Computed values

a mean-field microkinetic model on RPBE//rev-vdW-DF2 (worse than guessing on published processes) gives Ir thermal ALD on Ir(100) with Ir(CH₂CHCH₂)₃ as the precursor and HCOOH as the co-reactant (doses: 10 Pa for 2 s then 100 Pa for 10 s, with 5 s purges) (remark: this model missed its lab check; the model has no sink for the precursor's carbon, so any that stays limits growth; no growth of Ir; that may be false, as this functional puts deposition too far uphill) a net growth per cycle of iridium at a deposition temperature of 200 °C of 0.00 atoms/nm², a net growth per cycle of iridium at a deposition temperature of 300 °C of 0.052 atoms/nm² and a net growth per cycle of iridium at a deposition temperature of 400 °C of 0.12 atoms/nm².